First-principles data

[HSE06@PBE] BiSbIBr5, sheet, +1.5% biaxial strain in its plane (remark: doubtful): IP = 7.33 eV
[SevenNet-0 (machine-learned potential)] AuCu₃Sn₄ intermetallic [P2/m], biaxial ε∥ = +0.8%, (001) plane: E_strain = 0.664 meV atom⁻¹, mean in-plane stress (negative in compression) = 0.625 GPa
[DFT-LDA] SnVS₃Se [P3m1], external pressure of 6 GPa: theoretical energy gap = 0.00 eV
[SevenNet-l3i5 (machine-learned potential)] CdZn5SeTe5 [P3m1]: Voigt–Reuss–Hill shear modulus = 17.03 GPa, polycrystalline Young's modulus (Hill) = 45.06 GPa, C11 = 64.60 GPa, C12 = 34.13 GPa, C13 = 25.60 GPa, C33 = 82.99 GPa
[PET-MAD-S 1.6 (machine-learned potential)] WMo₂N₃ (tungsten molybdenum nitride) [C2/m], biaxial ε∥ = +1%, (001) plane: atomic volume = 10.1 Å^3/atom
[DFT (r2SCAN)] ZrSiC₂ [R3m]: effective mass of electrons = 0.52 m₀
[DFT-LDA] GeZr₃O₈ [R-3m] (remark: doubtful: it includes the strain energy of another functional's geometry): heat of formation = -3.37 eV atom⁻¹
[DFT (r2SCAN)] Zr2Au [I4/mmm] (remark: without LO-TO splitting): ω_max(Γ) = 217 cm^-1
[bond-order (force field)] CdZnTe2 [P3m1], +1.5% biaxial strain in the (0001) plane: atomic volume = 31.3 Å^3/atom
[r2SCAN+D3(BJ)] LiBe2BO3F2 [R32]: atomic volume = 8.8 Å^3/atom
[DFT (PBE)] Ti₃Pt₃Ge₂Si [I-4m2], biaxial ε∥ = +1.5%, (001) plane: a = 4.274 Å, lattice parameter c = 17.57 Å, density = 9.337 g/cm^3, average nearest-neighbour interatomic distance = 2.582 Å, shortest bond length from Ti to its first coordination sphere = 2.561 Å, maximum first-shell bond length around titanium = 2.607 Å
[DFT-LDA] CdZn5O6 [Cm], +2.4% biaxial strain in the (100) plane, other dimensions held: average nearest-neighbour interatomic distance = 1.987 Å, shortest bond length from O to its first coordination sphere = 1.940 Å, maximum first-shell bond length around oxygen = 2.181 Å